Calculated properties

| Formula | Symmetry | System | Functional | Result |
|---|---|---|---|---|
| ordered Hf$_{0.5}$Zr$_{0.5}$SSe | P2$_1$/m | two-dimensional (2D) nanosheet, 4 layers | HSE06+D3 | average nearest-neighbour interatomic distance 2.577 Å; out-of-plane distance between the outermost atoms 21.62 Å; average interlayer spacing 6.145 Å |
| Rh$_6$CoPt$_2$ | - | (100)-oriented film, about 11 Å thick (on the ordered crystal's own axes), with Ru for the outermost Rh | GGA-PBEsol | average nearest-neighbour interatomic distance 2.579 Å; out-of-plane distance between the outermost atoms 9.780 Å; first-neighbor distance from a substitutional site to the film's host atoms 2.471 Å |
| RhAg3Zn4 | P4/mmm | (110) surface, 8.6 Å film | r²SCAN | average nearest-neighbour interatomic distance 2.633 Å; film thickness (nucleus to nucleus) 6.634 Å; smallest interatomic separation 2.502 Å |
| YPtPdIn | - | (110)-oriented film, about 12 Å thick, with Ga for the outermost In | GGA-PBEsol | average nearest-neighbour interatomic distance 2.745 Å; out-of-plane distance between the outermost atoms 9.710 Å; first-neighbor distance from a substitutional site to the film's host atoms 2.631 Å |